Calculated properties

## aqueous [Cu(C2H7NO)2(H2O)2]²⁺, octahedral, doublet, ligand bound by 2 alcohol OH and 2 amine N, protonated at coordinated alcohol O ×2; ligand, in any protonation state: ethanolamine
ωB97M-V/SMD//B3LYP-D4 with no outer waters results
WBI of the Cu–N bond to the ligand's amino group: 0.26
Wiberg bond order from Cu to the ligand's alcohol OH: 0.10
Wiberg bond index between copper and the aqua ligand: 0.10